Computed values

Compound & Symmetry & System & Method & Remark & Computed widest gap near the Fermi level [eV] & Computed gap between filled and empty levels [eV] & experimental value \\
\hline
6H-ZnS & - & rhenium substitutional on zinc (site 1 of 3), substitution level 1/18 & PBEsol & doubtful: the moment doesn't fit the electron count, so bands are partly filled on this k-mesh & 1.012 & 0.000 & undoped ZnS (6H, P63mc): band gap 3.84 eV \\
KO$_2$Cl & Cmcm, orthorhombic & phosphorus substitutional on oxygen, 12.5% P doping & GW (G₀W₀@r2SCAN) & - & 3.088 & 3.088 & - \\